{"formula": "amorphous InGaZnO4 of low density (5.24 g/cm³)", "case": "O atom (bonded to 2 In, 1 Ga and 1 Zn at 1.93 to 2.33 Å), defect-free, quenched sample 7", "xc": "r2SCAN", "remark": "such values missed their lab check; a learned potential made the glass; the sign means little, as η is near 1", "C_Q(¹⁷O) [MHz]": -2.40, "asymmetry parameter of the nuclear quadrupole interaction": 0.90}
{"formula": "amorphous GaZnO_x (Ga/Zn = 1/1)", "case": "O atom (bonded to 3 Ga; 2.94 Å from the defect) at an O vacancy (charge 0; the missing O was bonded to 3 Ga; nearest metals Ga at 1.5 Å, Ga at 1.7 Å, Ga at 2.7 Å, Zn at 3.1 Å and Zn at 3.2 Å)", "xc": "r2SCAN", "remark": "such values missed their lab check; a learned potential made the glass", "C_Q(¹⁷O) [MHz]": 3.61, "asymmetry parameter of the nuclear quadrupole interaction": 0.43}
{"formula": "Ir65O35 in the amorphous state", "case": "melt-quench model", "xc": "PBEsol", "remark": "its elements have begun to separate, so it may depend on the cell's size; a learned potential made the glass", "DOS(EF) [states/(eV atom)]": 0.84}
{"formula": "CF2C(O)CHC(CF3)(O)O adsorbed on Cu(111)", "xc": "RPBE//rev-vdW-DF2", "remark": "the same calculation in rev-vdW-DF2 missed its lab check", "energy of formation from H2O(g), CH4(g), HF(g) and H2(g) [eV]": 14.34}
{"formula": "interstitial O at the metastable form of the Σ5 (310)[001] symmetric tilt grain boundary in θ-CuAl2", "case": "solute coverage of one atom per 0.91 nm²", "xc": "PBEsol", "remark": "not checked against measurements; a lower structure may exist", "Rice-Wang strengthening energy per solute atom (positive = strengthening, negative = embrittling), solute left at its as-cleaved site [eV]": -0.11}
{"formula": "Si2H6 adsorbed on Si-terminated tetragonal MoSi2(112) precovered with 16.9 Si per nm²", "case": "1.24 nm² cell", "xc": "r2SCAN+rVV10//rev-vdW-DF2", "remark": "the same calculation in rev-vdW-DF2 missed its lab check on clean surfaces; the surface itself rearranges; the layer rearranges into a lower form than its reference; the layer has a lower arrangement that the search missed", "surface binding energy of the adsorbate, Eb (negative if bound) [eV]": -0.46, "ΔE_ads relative to the clean surface (positive = weaker adsorption) [eV]": -0.08}
{"formula": "a vacancy of Mo beside an adatom of H in free-standing monolayer 2H-MoTe2", "xc": "rev-vdW-DF2", "remark": "the same atoms are lower as another defect; a lower bound, as the guest's own compounds aren't counted; not checked against measurements", "defect formation energy in the neutral charge state, Mo-rich limit, H2 gas as the H reservoir [eV]": 3.85, "defect formation energy in the neutral charge state, Te-rich limit, H2 gas as the H reservoir [eV]": 3.32}
{"formula": "amorphous InZnO_x (In/Zn = 2/1)", "case": "O atom (bonded to 4 In; 3.35 Å from the defect) at interstitial H (charge -1; as H on metal; nearest metals In at 1.9 Å, In at 1.9 Å, In at 3.0 Å, In at 3.1 Å and In at 3.4 Å)", "xc": "r2SCAN", "remark": "such values missed their lab check; a learned potential made the glass; the structure isn't a minimum in HSE06; usually not the lowest form at this charge", "C_Q(¹⁷O) [MHz]": -1.59, "asymmetry parameter of the nuclear quadrupole interaction": 0.58}
{"formula": "H-terminated Si(100)-(2×1), one H per surface dimer atom", "case": "reaction HfCp2Me2 → Hf(C5H5)2Me* + Me* (opening one of the surface's Si-Si bonds; HfCp2Me2 = bis(cyclopentadienyl)dimethylhafnium), slab cell with a surface area of 1.18 nm²", "xc": "HSE06-D3(BJ)//r2SCAN+rVV10", "remark": "r2SCAN+rVV10 missed its lab check on barriers; a lower path may exist", "energy barrier with respect to the adsorbed state [eV]": 2.00, "ETS − E(separated reactants) [eV]": 1.31}
{"formula": "gas-phase dissociation Si(OMe)2(OEt)⁺ → Si(OMe)2 + OEt⁺ (rearranged)", "xc": "ωB97M-V//ωB97X-D3(BJ)", "remark": "not checked against measurements", "0 K dissociation energy [eV]": 3.00}
{"formula": "bare (-111) surface of monoclinic HfO2", "case": "surface O atom (bonded to 3 Hf, and to Zn of the adsorbate; 0.6 Å below the adsorbate-free surface's top heavy atom) beside intact adsorbed ZnEt2, adsorbate coverage of 0.76 per nm²", "xc": "r2SCAN on r2SCAN+rVV10 geometries", "Q_Bader of O (ground state) [e]": -1.35, "QTAIM charge of O in the presence of the core hole, including the hole's charge [e]": -0.83}
{"formula": "amorphous In-Ga-Zn oxide (In:Ga:Zn = 1:1:2)", "case": "O atom (bonded to 1 In, 1 Ga and 2 Zn; 3.81 Å from the defect) at an O vacancy (charge +2; the missing O was bonded to 2 In and 2 Zn; nearest metals In at 2.0 Å, Zn at 2.4 Å, In at 2.5 Å, Zn at 3.2 Å and Zn at 3.3 Å)", "xc": "LAK on r2SCAN geometries", "remark": "such values missed their lab check; a learned potential made the glass; includes a lasting rearrangement of the glass", "C_Q(¹⁷O) [MHz]": 2.54}
{"formula": "hydroxylated monoclinic ZrO2(-111), with 4.5 bridging OH per nm²", "case": "reaction O-H* + HfCl4 → O-HfCl3* + HCl at a full inhibitor layer of aniline (bound by aniline + OH* → C6H6N* + H2O; 2.3 per nm²), 1.33 nm² cell, gas at 10 Pa", "xc": "transition-state theory on optB88-vdW//r2SCAN+rVV10", "remark": "not checked against measurements; an unconfirmed saddle; with estimated vibrations", "log10 of the reactive sticking coefficient at 250 °C": 0.0}
{"formula": "solid Al(C7H9N)Cl3 (C7H9N has SMILES Cc1cncc(C)c1)", "case": "molecular crystal, P-1 symmetry, primitive-cell Z = 2, hypothetical structure with the Ga analogue as template", "xc": "PBE0-D4//rev-vdW-DF2", "remark": "the same calculation in rev-vdW-DF2 missed its lab check on differences between like compounds", "energy of sublimation in the static-lattice approximation [kJ mol⁻¹]": 118.5, "Δ_subH at 298 K [kJ mol⁻¹]": 111.9, "D4 dispersion contribution to the static sublimation energy [kJ mol⁻¹]": 95.9}
{"formula": "NiAl (CsCl structure) Σ3 (111)[1-10] STGB containing Co substituted for Al", "case": "with 7.04 solute atoms per square nanometre", "xc": "r2SCAN + Landauer transport", "remark": "this method missed its lab check on pure metals' clean boundaries; the functionals differ widely on the added resistance; what a magnetic solute adds depends strongly on the functional; may not be converged", "solute contribution to the specific grain boundary resistance [fΩ m²]": 0.4, "area-normalized resistance [fΩ m²]": 1.10, "mean probability of electron backscattering at the interface [%]": 54.3, "area-normalized Landauer conductance [×10¹⁵ S/m²]": 0.4939}
{"formula": "CuAu-I ordered InGaAs2", "sg": "P-4m2", "case": "Pt on Ga's site, net spin 0 μB at charge +1 and 1 μB at charge 0", "xc": "DD-r2SCAN", "remark": "the spin is unsure; such values missed their lab check", "vertical luminescence energy for conduction-band electron capture, initial defect charge +1 [eV]": 0.39, "vertical photoionization energy for electron emission from charge state 0 [eV]": 0.53, "vertical photoluminescence energy for hole capture at charge 0 [eV]": 0.13, "vertical photoionization energy for hole emission from charge state +1 [eV]": 0.27}
{"formula": "amorphous Si3N4 with 4.3 NH2 and 4.3 NH per nm²", "case": "reaction N-H* + HfCl4 → N-HfCl3* + HCl at a full inhibitor layer of 2,2,6,6-tetramethyl-3,5-heptanedione (enol) (bound by Hthd + NH2* → C11H19O2* + NH3; 1.7 per nm²), 1.16 nm² cell, gas at 10 Pa", "xc": "transition-state theory on rev-vdW-DF2//r2SCAN+rVV10", "remark": "not checked against measurements; a higher saddle may lie on the way; its edge-sharing tetrahedra may be unusually reactive; one patch of a glass that a learned potential made; the slab has a lower form; with estimated vibrations", "log10(net TOF / s⁻¹) at 150 °C, without competing reactions": -30.4, "log10(net TOF / s⁻¹) at 250 °C, without competing reactions": -25.0, "log10(net TOF / s⁻¹) at 350 °C, without competing reactions": -21.2}
{"formula": "bare TiN(100) versus amorphous SiO2 with 4.1 OH per nm²", "case": "initial uptake of bis(tert-butylimido)bis(dimethylamido)molybdenum after the inhibitor trimethoxy(propyl)silane (100 Pa; a full layer wherever it stays), precursor at 10 Pa", "xc": "transition-state theory on rev-vdW-DF2//r2SCAN+rVV10 (no better than guessing on published processes)", "remark": "this method missed its lab check on sticking probabilities; first steps on ideal surfaces, not a film's selectivity; one patch of a glass that a learned potential made; the slab has a lower form; this approach missed its lab check on selectivity; uptake on SiO2 may be too high; uptake on TiN(100) may be too high", "log10 of the uptake rate on TiN(100) over that on SiO2 at 150 °C": 0.0, "log10 of the uptake rate on TiN(100) over that on SiO2 at 250 °C": 0.0, "log10 of the uptake rate on TiN(100) over that on SiO2 at 350 °C": 0.0}
{"formula": "Ag", "sg": "#225", "case": "Al_Ag at the (111) intrinsic stacking fault", "xc": "r2SCAN (VASP)", "aluminum Bader net charge at the nearest site to the fault plane [e]": 1.0, "minimum Al–Ag separation for the site nearest the fault plane [Å]": 2.874, "off-site shift Δr(Al) at the site closest to the fault [Å]": 0.00, "Q_Bader(Al), far from the fault [e]": 1.0, "shortest Al–Ag bond length far from the fault [Å]": 2.873, "distance of the Al atom from its ideal site in the bulk-like region far from the fault [Å]": 0.00}
{"formula": "AlSb", "case": "Ni_Al", "xc": "r2SCAN+rVV10 with HSE06 band edges", "remark": "a further charge may be stable; this method missed its lab check", "highest stable defect charge state [e]": 0.00, "lowest stable charge state [e]": -2}
{"formula": "3C-SiC", "sg": "#216", "case": "La_C, μi = μi(pure element) for every species", "xc": "HSE06", "remark": "a hybrid suits this metal reservoir poorly; not checked against measurements", "ΔHf (EF = E_VBM + Eg/2) [eV]": 10.36, "stable charge state q at midgap EF [e]": 2, "formation energy E_f of the defect with charge +4 for a Fermi level at the top of the valence band [eV]": 6.91, "formation energy E_f of the defect with charge +3 for a Fermi level at the top of the valence band [eV]": 7.11, "formation energy E_f of the defect with charge +2 for a Fermi level at the top of the valence band [eV]": 8.13, "formation energy E_f of the defect with charge 0 for a Fermi level at the top of the valence band [eV]": 11.69}
{"formula": "amorphous oxide with a metal composition of In:Ga:Zn = 3:1:2", "case": "O atom (bonded to 2 In and 1 Ga; 3.92 Å from the defect) at interstitial H (charge -1; as a hydroxyl; nearest metals In at 2.6 Å, In at 2.7 Å, In at 3.0 Å, In at 3.0 Å and In at 3.1 Å)", "xc": "LAK on r2SCAN geometries", "remark": "such values missed their lab check; a learned potential made the glass; the structure isn't a minimum in HSE06; it may ionize in a larger cell; metals trap two of the electrons, and in HSE06 such forms are almost never as stable as charge +1; includes a lasting rearrangement of the glass", "C_Q(¹⁷O) [MHz]": 5.31}
{"formula": "gaseous CH2CHCHCCCH2", "case": "at 10 Pa with 100 Pa N2 as the bath gas", "xc": "unimolecular rate theory on ωB97M-V//PBE0-D3(BJ)", "remark": "this method missed its lab check on main-group rates; faster routes may be missing", "log k upper limit (base 10, k in s⁻¹) for total one-step unimolecular decomposition at 100 °C": -34.4, "log k upper limit (base 10, k in s⁻¹) for total one-step unimolecular decomposition at 200 °C": -23.4, "log k upper limit (base 10, k in s⁻¹) for total one-step unimolecular decomposition at 300 °C": -16.2, "log k upper limit (base 10, k in s⁻¹) for total one-step unimolecular decomposition at 400 °C": -11.2, "lower bound on the temperature at which the total one-step unimolecular decomposition rate reaches 0.01 s⁻¹ [°C]": 710}
{"formula": "α-Al2O3", "sg": "#167", "case": "Mg_Al–H_i, charge 0, C1 symmetry, local vibrational mode: the highest of 3, mainly a stretch of O-H", "xc": "HSE06 at r2SCAN's lattice", "remark": "rough, as the stretch pulls hard on its neighbours", "harmonic frequency [1/cm]": 3191}